Simulation summary

[r2SCAN meta-GGA] tetragonal TiAl3 (I4/mmm), V_Ti–Br complex, Br next to 3 Ti and 9 Al, one Al atom moved from its own site to a site of Ti: minimum Br-Ti distance = 2.53 Å, minimum Br-Al distance = 2.96 Å, d(Br–V_Al) with the vacancy at the nearest ideal Al site = 0.10 Å